Computed values

With DFT (PBEsol), we obtain for NiRu3 (space group Pmmm) (-1% biaxial strain in the (001) plane) a distance from nickel to the furthest atom in its first coordination sphere of 2.615 Å and a strain perpendicular to the (001) plane of 0.688 %. Calculations on Ni8PtFe3 (space group Pmmm) (+3% biaxial strain in the (100) plane) with DFT (PBEsol) yield a distance from nickel to the furthest atom in its first coordination sphere of 2.647 Å and a strain perpendicular to the (100) plane of -3.620 %. Calculations on Pt2Mo-type Ni2V (-2% uniaxial strain along [100]) with r2SCAN meta-GGA yield a distance from nickel to the furthest atom in its first coordination sphere of 2.534 Å and a mean transverse strain ε_trans of 0.634 %. Calculations on Ni2GeSi (space group P21) (-0.8% biaxial strain in the (001) plane) with DFT (PBEsol) yield a distance from nickel to the furthest atom in its first coordination sphere of 2.929 Å and a strain perpendicular to the (001) plane of 1.260 %. With DFT (PBE), we obtain for NiPtW2 (space group Pmmm) a distance from nickel to the furthest atom in its first coordination sphere of 2.729 Å. With DFT (PBEsol), we obtain for Mg4Ni3 (space group C2/m) (-1.5% biaxial strain in the (001) plane) a distance from nickel to the furthest atom in its first coordination sphere of 2.691 Å and a strain perpendicular to the (001) plane of 1.935 %. With DFT (PBEsol), we obtain for Ni2InBi (space group Pmn21) (+3.6% uniaxial strain along [010]) a distance from nickel to the furthest atom in its first coordination sphere of 2.893 Å and a mean transverse strain ε_trans of -1.270 %. Calculations on ordered NiSi0.25Ge0.75 (space group Pm) (+1% biaxial strain in the (001) plane) with r2SCAN meta-GGA yield a distance from nickel to the furthest atom in its first coordination sphere of 2.843 Å and a strain perpendicular to the (001) plane of -1.074 %. With DFT (PBE), we obtain for Ni3Pd2RuFe2 (space group Pmm2) (-0.75% biaxial strain in the (010) plane) a distance from nickel to the furthest atom in its first coordination sphere of 2.665 Å and a strain perpendicular to the (010) plane of 0.804 %. Calculations on BiGaNi6 (space group Pmm2) (+3% biaxial strain in the (010) plane) with DFT (PBE) yield a distance from nickel to the furthest atom in its first coordination sphere of 2.887 Å and a strain perpendicular to the (010) plane of -2.697 %. With DFT (PBEsol), we obtain for Cu6Ni2Pt3Co (space group Pmm2) (+2.4% biaxial strain in the (100) plane) a distance from nickel to the furthest atom in its first coordination sphere of 2.676 Å and a strain perpendicular to the (100) plane of -1.797 %. Calculations on NiFe5 (space group Cmmm) (-1.5% biaxial strain in the (001) plane) with DFT (PBE) yield a distance from nickel to the furthest atom in its first coordination sphere of 2.494 Å and a strain perpendicular to the (001) plane of 1.148 %. Calculations on AgNi2Pt6Fe3 (space group C2/m) (-1.2% biaxial strain in the (010) plane) with DFT (PBE) yield a distance from nickel to the furthest atom in its first coordination sphere of 2.799 Å and a strain perpendicular to the (010) plane of 1.058 %. Calculations on B31 NiSi (-1.5% biaxial strain in the (100) plane) with DFT (PBE) yield a distance from nickel to the furthest atom in its first coordination sphere of 2.721 Å and a strain perpendicular to the (100) plane of 1.273 %. With DFT (PBE), we obtain for Ni2Co3Si10 (space group Immm) (+1.2% uniaxial strain along [100]) a distance from nickel to the furthest atom in its first coordination sphere of 2.378 Å and a mean transverse strain ε_trans of -0.329 %. Calculations on monoclinic TiNi (-3% biaxial strain in the (010) plane) with DFT (PBE) yield a distance from nickel to the furthest atom in its first coordination sphere of 2.839 Å and a strain perpendicular to the (010) plane of 3.363 %.